r2SCAN+rVV10 run on ScTiCo4 (space group F-43m) finished: atomic volume = 12.3 Å³/atom
DFT-LDA run on La3FeBi (space group R3m), +1% biaxial strain in the (0001) plane finished: atomic volume = 27.5 Å³/atom
DFT-LDA run on Zr₂SSeTe₂ (space group No. 156), at 1 GPa finished: DOS near E_F (about ±0.2 eV) = 0.294 states/eV per atom
PET-MAD-S 1.6 (machine-learned potential) run on ScCsS₂ (space group No. 194) finished: bulk modulus B_0 = 50 GPa
r²SCAN run on SnGe₅Se₅Te (space group No. 156) finished: atomic volume = 25.2 Å³/atom
rVV10 run on TiVS₃Se (space group No. 156) finished: E_form = -1.13 eV/atom
r²SCAN run on HgCu₂GeSe₂Te₂ (space group No. 42), +1.6% biaxial strain in the (010) plane (remark: without LO-TO splitting) finished: highest Γ-point phonon frequency = 233 cm-1
GGA-PBEsol run on Ba₄AsSe₂I (space group No. 10) finished: bulk modulus B_0 = 35 GPa